Calculated properties

* tantalum niobium vanadium nitride (Ta3Nb2VN6) (space group P3, #143), neutral nitrogen vacancy (next to 1 Nb, 3 Ta and 1 V), supercell of 36 atoms: hybrid DFT (HSE06) total magnetization of the cell 1.818 μB, maximum local spin moment 1.139 μB